[Boltzmann equation in PET-MAD, on a structure that the potential relaxed and DFT didn't] SrY2S4 (Pnma), temperature: 300: relative coherence contribution to the lattice thermal conductivity at 300 K (BTE, machine-learned potential) = 9.57 %, relative weight of the four-phonon channel in the scattering of phonons that carry heat, from MLIP-based Boltzmann transport at 300 K = 7.4 %, phonon mean free path at which the normalized cumulative κ_L reaches 0.5 (BTE with an MLFF, T = 300 K) = 24.3 nm, κ_lat (a axis, 300 K, MLIP-BTE) = 1.51 W/m-K, b-axis lattice thermal conductivity at 300 K (machine-learned interatomic potential, phonon BTE) = 4.37 W/m-K, lattice contribution to the c-axis thermal conductivity at 300 K from Boltzmann transport theory with a machine learning potential (MLP) = 2.15 W/m-K